Simulation summary

LDA gives Sr2TiSnO6 (P4/mmm) (under +1.12% shear between [001] and [100]) a computed E_gap of 2.85 eV.
LDA gives VW4Si10 (I4/mmm) (under 2 GPa pressure) a density of states N(E) averaged over approximately EF ± 0.4 eV of 0.213 states/eV per atom.
Measurements on unstrained WP (B31, Pnma) find a band gap of 0 eV (a metal, no gap). PBE predicts that MnP-type tungsten monophosphide (Pnma) ([100] axis strained uniaxially by -1%) has a computed E_gap of 0.00 eV.
vdW-DF-cx gives Cu2GaInO4 (P-3m1) (remark: without LO-TO splitting) a highest optical phonon frequency at Γ of 718 cm-1.
rVV10 predicts that SnZnS2 (Pm) ([100] axis strained uniaxially by +2%) has an average volume per atom of 26.3 A^3/atom.
r2SCAN predicts that HfSc2Fe (P4/mmm) has a density of states N(E) averaged over approximately EF ± 0.2 eV of 0.915 states/eV per atom and an average vF of 2.870 10⁵ m/s.
LDA gives Sn2S3Se (Imm2) ([100] axis strained uniaxially by +1.2%) a conduction-band effective mass of 0.39 m_e.
LDA gives β-quartz silicon(IV) oxide (under 2.5 GPa pressure) (remark: doubtful) a hole effective mass (harmonic mean over directions) of 2.613 m_e.